DFT results

[RPBE on rescaled r2SCAN geometries] WC in P-6m2, interstitial Br, Br takes a site of C and pushes that atom out, under 1 bar of Br2, if no compound forms (remark: not checked against measurements; the small cell strains the interstitial, raising its energy): log10 of the bromine solubility (atoms per host atom) at 100 °C = -152.6, log10 of the bromine solubility (atoms per host atom) at 400 °C = -86.7, log10 of the bromine solubility (atoms per host atom) at 800 °C = -56.1
[PBEsol on rescaled r2SCAN geometries] Pd in Fm-3m, Br trapped at a vacancy, vacancies in equilibrium, under 1 bar each of HBr and H2, if no compound forms (remark: not checked against measurements; run without spin, though r2SCAN would give the crystal moments): log10 of the bromine solubility (atoms per host atom) at 100 °C = -25.3, log10 of the bromine solubility (atoms per host atom) at 400 °C = -15.7, log10 of the bromine solubility (atoms per host atom) at 800 °C = -11.1
[r2SCAN+rVV10 on rescaled r2SCAN geometries] Al in Fm3̄m, no. 225, Br–vacancy complex, equilibrium vacancies, 1 bar HBr + 1 bar H₂, compound formation excluded (remark: not checked against measurements): log10 of the bromine solubility (atoms per host atom) at 100 °C = -39.1, log10 of the bromine solubility (atoms per host atom) at 400 °C = -23.5, log10 of the bromine solubility (atoms per host atom) at 800 °C = -16.2
[PBEsol on rescaled r2SCAN geometries] RuAl in Pm3̄m, no. 221, interstitial Br, in equilibrium with Br₂ at 1 bar, compound phases excluded (remark: not checked against measurements; the small cell strains the interstitial, raising its energy): log10 of the bromine solubility (atoms per host atom) at 100 °C = -94.3, log10 of the bromine solubility (atoms per host atom) at 400 °C = -54.5, log10 of the bromine solubility (atoms per host atom) at 800 °C = -36.0
[RPBE on rescaled r2SCAN geometries] Ta in Im3̄m, no. 229, Br–vacancy complex, equilibrium vacancies, 1 bar Br₂, compound formation excluded (remark: not checked against measurements): log10 of the bromine solubility (atoms per host atom) at 100 °C = -35.6, log10 of the bromine solubility (atoms per host atom) at 400 °C = -21.0, log10 of the bromine solubility (atoms per host atom) at 800 °C = -14.2